Formula & Space group & Theory & Mean Bader charge (Sr) [e] & Mean Bader charge (Ca) [e] & Mean Bader charge (Cu) [e] & Mean Bader charge (N) [e] \\
\hline
SrCa4Cu2N4 & P4/ncc & r2SCAN & 1.45 & 1.42 & 0.03 & -1.79 \\